Simulation summary

antipolar orthorhombic (Pbca) HfO2 with Yb on 6.25% of the cation sites and compensating vacancies on 1.56% of the O sites, stress-free, one quasi-random Hf30Yb2O63 cell | HSE06 on r2SCAN+rVV10 geometries (remark: not checked against measurements; 4f levels left out) | highest filled level relative to the polar Pca21 phase's (aligned at the anions) -0.10 eV | lowest empty level relative to the polar Pca21 phase's (aligned at the anions) 0.00 eV
orthorhombic HfO₂ (Pbcn, nonpolar) with cation substitution levels of 3.12% Y and 3.12% Gd and a compensating O-site vacancy fraction of 1.56%, stress-free, one quasi-random Hf30YGdO63 cell | HSE06 on r2SCAN+rVV10 geometries (remark: not checked against measurements; 4f levels left out) | highest filled level relative to the polar Pca21 phase's (aligned at the anions) -0.28 eV | lowest empty level relative to the polar Pca21 phase's (aligned at the anions) -0.23 eV
Ca-doped tetragonal (P42/nmc) Hf₀.₅Zr₀.₅O₂ with Ca on 3.12% of cation sites and compensating vacancies on 1.56% of O sites, stress-free, one quasi-random Zr16Hf15CaO63 cell | HSE06 on r2SCAN+rVV10 geometries (remark: not checked against measurements) | highest filled level relative to the polar Pca21 phase's (aligned at the anions) -0.06 eV | lowest empty level relative to the polar Pca21 phase's (aligned at the anions) 0.47 eV
Mg-doped tetragonal (P42/nmc) HfO₂ with Mg on 3.12% of cation sites and compensating vacancies on 1.56% of O sites, stress-free, one quasi-random Hf31MgO63 cell | HSE06 on r2SCAN+rVV10 geometries (remark: not checked against measurements) | highest filled level relative to the polar Pca21 phase's (aligned at the anions) -0.08 eV | lowest empty level relative to the polar Pca21 phase's (aligned at the anions) 0.58 eV
Ce-doped monoclinic ZrO₂ (P21/c) with 3.12% of cation sites substituted, stress-free, one quasi-random Zr31CeO64 cell | HSE06 on r2SCAN+rVV10 geometries (remark: not checked against measurements) | highest filled level relative to the polar Pca21 phase's (aligned at the anions) -0.01 eV | lowest empty level relative to the polar Pca21 phase's (aligned at the anions) 0.07 eV
Cr-doped tetragonal (P42/nmc) ZrO₂ with Cr on 6.25% of cation sites and compensating vacancies on 1.56% of O sites, stress-free, one quasi-random Zr30Cr2O63 cell | HSE06 on r2SCAN+rVV10 geometries (remark: not checked against measurements) | highest filled level relative to the polar Pca21 phase's (aligned at the anions) 0.39 eV | lowest empty level relative to the polar Pca21 phase's (aligned at the anions) -0.22 eV
antipolar orthorhombic (Pbca) ZrO2 with Ge on 6.25% of the cation sites and uncompensated vacancies on 1.56% of the O sites, stress-free, one quasi-random Zr30Ge2O63 cell | HSE06 on r2SCAN+rVV10 geometries (remark: not checked against measurements) | highest filled level relative to the polar Pca21 phase's (aligned at the anions) 0.02 eV | lowest empty level relative to the polar Pca21 phase's (aligned at the anions) 0.13 eV
Sc,F-codoped monoclinic HfO₂ (P21/c) with Sc on 12.5% of cation sites and F on 6.25% of anion sites, stress-free, one quasi-random Hf28Sc4O60F4 cell | HSE06 on r2SCAN+rVV10 geometries (remark: not checked against measurements) | highest filled level relative to the polar Pca21 phase's (aligned at the anions) 0.01 eV | lowest empty level relative to the polar Pca21 phase's (aligned at the anions) -0.29 eV